Simulation summary

| compound | system | theory | remark | result |
|---|---|---|---|---|
| low quartz (O₂Si) | H interstitial neighboring Mg on the Si site, spin state with total moment 0 μB for defect charge +1 and 1 μB for defect charge 0, metastable form of the defect at charge +1 | r²SCAN | it has rearranged away from the named sites; from an extrapolated curve; such values missed their lab check | relaxation energy (charge +1, from the geometry of charge 0) 2.08 eV |
| m-HfO₂ | Ni on the Hf site, net magnetization 2 μB (q = -2), 1 μB (q = -3) | DD-r²SCAN | such values missed their lab check | relaxation energy (charge -2, from the geometry of charge -3) 1.65 eV |